Simulation summary

W(110)/a-SiO$_{2}$/W(110) (+1.8 O/nm²), O atom (bonded to 2 Si at 1.62 to 1.65 Å with an angle of 141°; 1.9 Å from the defect's centre; 3.3 Å into the amorphous SiO2 from the electrode's outer plane) at an O vacancy (1.7 Å into the amorphous SiO2 from the electrode's outer plane) in a stack by LAK ΔSCF on r²SCAN geometries (remark: atoms' shifts narrowly missed their lab check; one small model of the interface; the stack has a lower, rebuilt form) => ΔBE (O 1s, same atom, with defect minus without) -0.72 eV
hydrogen interstitial (H_i) in the vicinity of the monolayer WS$_{2}$/a-HfO$_{2}$ interface, interface 2, 0.4 Å deep in monolayer WS$_{2}$, binds 1 O when in charge state +1 and 1 Hf when in charge state -1 by HISS (remark: one site in one model; one charge is only metastable; the same calculation in HSE06 missed its lab check) => (+1/0) charge transition level above the VBM of monolayer WS$_{2}$ 4.48 eV, (+1/-1) charge transition level above the VBM of monolayer WS$_{2}$ 2.90 eV